We ran DD-r2SCAN on B at an interstitial site (B(i)) in monoclinic hafnium dioxide (lowest formation energy configuration for each q) (remark: not checked against measurements) and found that its minimum principal component of the elastic dipole tensor, charge state +1, Fermi level at the valence band maximum (positive for expansion) is 1.4 eV, its intermediate principal value of the elastic dipole tensor (positive = expansive) for charge state +1, Fermi level at the VBM is 7.9 eV and its largest eigenvalue of the defect force-dipole tensor at charge +1, with the Fermi level at the valence band edge (positive when the defect expands the lattice) is 9.9 eV. We ran DFT-r2SCAN on a Se dopant on a N site (Se(N)) in wurtzite aluminium nitride (lowest formation energy configuration for each q) (remark: not checked against measurements) and found that its lowest principal value of the force dipole tensor at defect charge q = 0 (positive when it dilates the crystal) is 22.3 eV, its P_2 (q = 0), elastic dipole tensor eigenvalue with P_1 ≤ P_2 ≤ P_3 (positive for expansion) is 23.7 eV and its elastic dipole tensor, max. principal value (q = 0, > 0 for expansion) is 25.4 eV. We ran DD-r2SCAN on B at an interstitial site (B(i)) in diamond cubic elemental silicon (Fd-3m, #227) (lowest formation energy configuration for each q) and found that its minimum principal component of the elastic dipole tensor, charge state -1, Fermi level at the valence band maximum (positive for expansion) is -7.1 eV, its intermediate principal value of the elastic dipole tensor (positive = expansive) for charge state -1, Fermi level at the VBM is -6.4 eV and its largest eigenvalue of the defect force-dipole tensor at charge -1, with the Fermi level at the valence band edge (positive when the defect expands the lattice) is 15.5 eV. We ran DD-r2SCAN on a Mo dopant on a Si site (Mo(Si)) in 4H-carborundum (lowest formation energy configuration for each q) (remark: not checked against measurements) and found that its lowest principal value of the force dipole tensor at defect charge q = 0 (positive when it dilates the crystal) is 8.1 eV, its P_2 (q = 0), elastic dipole tensor eigenvalue with P_1 ≤ P_2 ≤ P_3 (positive for expansion) is 12.6 eV and its elastic dipole tensor, max. principal value (q = 0, > 0 for expansion) is 12.6 eV. We ran DFT-r2SCAN on an Au dopant on an Al site (Au(Al)) in alpha-aluminium oxide (R-3c, #167) (lowest formation energy configuration for each q) (remark: the supercell may bias an open shell's anisotropy; not checked against measurements) and found that its minimum principal component of the elastic dipole tensor, charge state -1, Fermi level at the valence band maximum (positive for expansion) is 13.1 eV, its intermediate principal value of the elastic dipole tensor (positive = expansive) for charge state -1, Fermi level at the VBM is 24.2 eV and its largest eigenvalue of the defect force-dipole tensor at charge -1, with the Fermi level at the valence band edge (positive when the defect expands the lattice) is 29.5 eV.